With optB88-vdW, we obtain for Ta2Pd (I4/mcm) a ΔE$_{f}$ of -0.08 eV/atom. Calculations on orthorhombic intermetallic TiMoAgAl (Pmmm) with vdW-DF3-opt1 (remark: doubtful: it includes the strain energy of another functional's geometry) yield a ΔE$_{f}$ of -0.16 eV/atom. Calculations on Cu3PtNi2 (P3m1) with DFT-HSE06 yield a ΔE$_{f}$ of -0.08 eV/atom. With DFT (LDA), we obtain for TiMnRhSi (F-43m) a ΔE$_{f}$ of -0.81 eV/atom. Calculations on 1T-SnS$_{2}$ with rVV10 yield a ΔE$_{f}$ of -0.50 eV/atom. Measurements on it find a formation enthalpy of -153.6 kJ/mol (298 K). Calculations on cubic intermetallic ScCuIn (F$\bar{4}$3m) with SevenNet-l3i5 (machine-learned potential) yield a ΔE$_{f}$ of -0.29 eV/atom. With PET-OMat-S (machine-learned potential), we obtain for tetragonal intermetallic ZrTiCu$_{4}$In$_{2}$ (P4/mmm) a ΔE$_{f}$ of -0.17 eV/atom. With DFT (LDA), we obtain for Cu2Sn (Fm-3m) a ΔE$_{f}$ of 0.26 eV/atom. With r²SCAN+SOC, we obtain for Zn5S3TeSe (P1) (remark: doubtful: it includes the strain energy of another functional's geometry) a ΔE$_{f}$ of -0.85 eV/atom. With DFT-HSE06, we obtain for Cs2Li2TiTe4 (C222) (remark: doubtful: it includes the strain energy of another functional's geometry) a ΔE$_{f}$ of -1.15 eV/atom. With DFT (LDA), we obtain for tetragonal barium magnesium platinum silicide BaMgPt$_{2}$Si (I$\bar{4}$m2) a ΔE$_{f}$ of -0.78 eV/atom. Calculations on trigonal La$_{3}$O$_{2}$S (P$\bar{3}$m1) with DFT-r2SCAN yield a ΔE$_{f}$ of -2.80 eV/atom. With MACE-MPA-0 (machine-learned potential), we obtain for trigonal ScGeIO$_{6}$ (P312) a ΔE$_{f}$ of -1.49 eV/atom. Calculations on tetragonal intermetallic BaAgGa (P4/nmm) with PET-OMat-S (machine-learned potential) yield a ΔE$_{f}$ of -0.31 eV/atom. With BEEF-vdW, we obtain for tetragonal MgAu$_{2}$SiSe$_{4}$ (I$\bar{4}$2m) a ΔE$_{f}$ of -0.36 eV/atom. With DFT-r2SCAN, we obtain for Sr3In (P4/mmm) a ΔE$_{f}$ of -0.28 eV/atom.